Simulation summary

Within hybrid DFT (HSE06), Rb2NiO2 (I4/mmm) is found to have a calculated band gap of 4.12 eV.